Calculated properties

InAg7 [Fm-3m], point defect Al_{In}, site fraction 1/4 by BEEF-vdW => mean density of states in a window of roughly ±0.4 eV centred on E_F 0.245 states/eV per atom
Ge4Si11C [Cm] by rVV10 => mean density of states in a window of roughly ±0.4 eV centred on E_F 0.055 states/eV per atom
Ga2Pt9Nb [P4/mmm], point defect Cd_{Ga}, site fraction 1/4 by DFT (r2SCAN) => mean density of states in a window of roughly ±0.4 eV centred on E_F 0.468 states/eV per atom
Rh7Mo [Fm-3m], point defect C_{i}⁰, supercell of 32 atoms by hybrid DFT (HSE06) => mean density of states in a window of roughly ±0.4 eV centred on E_F 0.795 states/eV per atom
Hf2ZrTaS8 [P2/m], neutral Zr-on-Hf antisite (site 1 of 2), 24-atom cell by rVV10 => mean density of states in a window of roughly ±0.4 eV centred on E_F 0.309 states/eV per atom
TiW3N4 [Imm2], neutral W vacancy (site 1 of 2), 32-atom cell by DFT (r2SCAN) => mean density of states in a window of roughly ±0.4 eV centred on E_F 0.229 states/eV per atom
CrB-type YSi, point defect La_{Y}, site fraction 1/16 by DFT (r2SCAN) => mean density of states in a window of roughly ±0.4 eV centred on E_F 0.511 states/eV per atom
Hf4N3 [R3m] by DFT (PBEsol) => mean density of states in a window of roughly ±0.4 eV centred on E_F 0.428 states/eV per atom
Pt2LuSi2 [P4/nmm], point defect Lu_{i}⁰, supercell of 30 atoms by GAM => mean density of states in a window of roughly ±0.4 eV centred on E_F 0.349 states/eV per atom
InLa4Ge [P2_1/m], point defect v_{La}⁰ (next to 2 Ge and 1 In), supercell of 24 atoms by DFT (PBEsol) => mean density of states in a window of roughly ±0.4 eV centred on E_F 1.086 states/eV per atom
ScNi5Ga7 [C2], neutral Ga vacancy (next to 7 Ga, 6 Ni and 1 Sc), 26-atom cell by DFT (PBEsol) (remark: doubtful: the average over energy may be far from the value at the Fermi level itself, and can even change the other way) => mean density of states in a window of roughly ±0.4 eV centred on E_F 0.461 states/eV per atom
Cu4AuSi [C2/m], point defect Cu_{Au}⁰, supercell of 24 atoms by MS-B86bl (remark: doubtful) => mean density of states in a window of roughly ±0.4 eV centred on E_F 0.345 states/eV per atom
PtIr3Y2Si4 [C222], point defect As_{Si} (site 3 of 3), site fraction 1/12 by TM => mean density of states in a window of roughly ±0.4 eV centred on E_F 0.455 states/eV per atom
Bi4Sn2In5 [P2/m], point defect v_{In}⁰ (site 2 of 3), supercell of 33 atoms by DFT (PBEsol) (remark: doubtful) => mean density of states in a window of roughly ±0.4 eV centred on E_F 0.490 states/eV per atom
Cu5Ge [R32], point defect Ga_{Ge}, site fraction 1/4 by DFT (r2SCAN) => mean density of states in a window of roughly ±0.4 eV centred on E_F 0.266 states/eV per atom
δ′-NbN [P63/mmc], Pt substituting for Nb, 1 in 18 by HSE03 => mean density of states in a window of roughly ±0.4 eV centred on E_F 0.158 states/eV per atom